Calculated properties

* Pca2_1 ZrO2 (011) slab in vacuum (8 cation layers), polar axis c, with 1 × (O replaced by NH) on each face per 38 Å² cell, faces named by its polarization as cut: r2SCAN+rVV10 (remark: not checked against measurements; the film left that phase as it relaxed, and what it became depends on the search) mean cation Bader charge in cation layer 1 (counted from the polarization's positive face) 2.59 e, mean cation Bader charge in cation layer 2 (counted from the polarization's positive face) 2.62 e, mean cation Bader charge in cation layer 3 (counted from the polarization's positive face) 2.66 e, mean cation Bader charge in cation layer 4 (counted from the polarization's positive face) 2.67 e, mean cation Bader charge in cation layer 5 (counted from the polarization's positive face) 2.67 e, mean cation Bader charge in cation layer 6 (counted from the polarization's positive face) 2.66 e
* the gas-phase dissociative ionization e⁻ + CF2BrCF2Br → CF2BrCFBr⁺ + F + 2 e⁻, parent molecule: 1,2-dibromotetrafluoroethane: ωB97M-V//ωB97X-D3(BJ) thermochemical threshold energy at 0 K 13.34 eV
* anatase-type TiO2 with Ti-site co-doping by 2 Sc and 1 Mo per 16 formula units, lowest arrangement found, stress-free, space group P-4m2, the ideal anatase cell's axes a ≤ b, single domain at 0 K and fixed strain: LDA (remark: the same calculation in r2SCAN+rVV10 missed its lab check; functionals disagree over twofold along one direction; the soft mode is very sensitive to the pseudopotentials) mean static permittivity 48.8, static permittivity along a 61.3, static permittivity along b 61.3, static permittivity along c 23.8
* gas-phase dissociation TaEtCl3⁺ (rearranged) → TaCl3⁺ + C2H5: ωB97M-V//ωB97X-D3(BJ) (remark: not checked against measurements) dissociation energy at 0 K 3.60 eV